lanthanum oxychloride (001) [P4/nmm]/copper indium diselenide (101) [I-42d] heterostructure by r²SCAN+rVV10 with HSE06 band edges => valence offset (film less substrate) -2.52 eV, conduction offset (film less substrate) 2.34 eV
Ba4As2O (001) [I4/mmm]/strontium oxide (100) [Fm-3m] heterostructure, coincidence cell 2 by r²SCAN+rVV10 with HSE06 band edges => valence offset (film less substrate) 2.33 eV, conduction offset (film less substrate) -1.31 eV
Ca4P2O (110) [I4/mmm]/beryllium telluride (110) [F-43m] heterostructure by r²SCAN+rVV10 with HSE06 band edges => valence offset (film less substrate) 0.975 eV, conduction offset (film less substrate) 0.627 eV
Fm-3m Li2S(111) on I4/mmm Pr2O2Te(101) by r²SCAN+rVV10 with HSE06 band edges (remark: 4f levels left out) => valence offset (film less substrate) -1.47 eV, conduction offset (film less substrate) 0.610 eV
AlInP2 (100) [P-4m2] [zincblende (110)]/Ga2AsP (100) [P-4m2] [zincblende (110)] heterostructure by r²SCAN+rVV10 with HSE06 band edges => valence offset (film less substrate) -0.455 eV, conduction offset (film less substrate) -0.0282 eV
indium monosulfide (010) [Pnnm]/barium titanate (210) [P4mm] heterostructure by r²SCAN+rVV10 with HSE06 band edges => valence offset (film less substrate) 0.813 eV, conduction offset (film less substrate) -0.584 eV
F-43m LiZnP(110) on Pnma Ca3AsN(100) by r²SCAN+rVV10 with HSE06 band edges => valence offset (film less substrate) -0.289 eV, conduction offset (film less substrate) -0.0681 eV
CaMg2Sb2 (0001) [P-3m1]/Ba4As2O (101) [I4/mmm] heterostructure by r²SCAN+rVV10 with HSE06 band edges => valence offset (film less substrate) 0.741 eV, conduction offset (film less substrate) 0.783 eV
In4Sn3O12 (01-1) [P-1]/platinum dioxide (110) [Pnnm] heterostructure by r²SCAN+rVV10 with HSE06 band edges => valence offset (film less substrate) -0.893 eV, conduction offset (film less substrate) -0.226 eV
lead titanate (100) [P4mm]/barium molybdate (001) [I4_1/a] heterostructure by r²SCAN+rVV10 with HSE06 band edges => valence offset (film less substrate) 2.40 eV, conduction offset (film less substrate) -0.264 eV
Fm-3m AgCl(100) on Pm-3m SrTiO3(100) by r²SCAN+rVV10 with HSE06 band edges => valence offset (film less substrate) 1.20 eV, conduction offset (film less substrate) 0.227 eV
tin disulfide (0001) [P-3m1]/strontium selenide (100) [Fm-3m] heterostructure by r²SCAN+rVV10 with HSE06 band edges => valence offset (film less substrate) -1.81 eV, conduction offset (film less substrate) -2.47 eV